Simulation summary

With r2SCAN ΔSCF on HSE06 geometries, we obtain for an added Br atom (bonded to 1 Si at 2.19 Å; 1.0 Å into the amorphous SiO2 from the interface) at a Si dangling bond (backed by two N and one O) with added Br (charge 0; 0.2 Å into the amorphous SiO2 from the interface) in a stack of SiO2 on Si3N4 (remark: atoms' shifts narrowly missed their lab check; one small model of the interface) a core-level Br 3d5/2 binding energy (from the valence band maximum of amorphous Si3N4, calibrated to one measured line) of 68.47 eV.

Calculations on a Br atom (in Br2Si; bonded to Si) of reacted SiBr4 (split into Br2Si (on Ir and O) and 2 × Br (on Ir)) on Ir(111), with a quarter layer of O in fcc hollows (2×2) (coverage 0.98 per nm²) with RPBE ΔSCF on r2SCAN+rVV10 geometries (remark: its lab check passed, but had no case like this; other products may be lower) yield a core-level Br 3d5/2 binding energy (from the Fermi level, calibrated to one measured line) of 68.95 eV.

With HSE06 ΔSCF on r2SCAN+rVV10 geometries, we obtain for a Br atom (bonded to Si of the surface) of reacted HBr (split into Br (on Si) and H (on Ge)) on p(2×2) asymmetric-dimer phase of clean Si$_{0.5}$Ge$_{0.5}$(100) (adsorption density 0.82 nm⁻²) (remark: its lab check passed, but had no case like this; one random arrangement of the alloy; other products may be lower) a core-level Br 3d5/2 binding energy (from the vacuum level of the adsorbate-free surface, calibrated to one measured line) of 73.99 eV.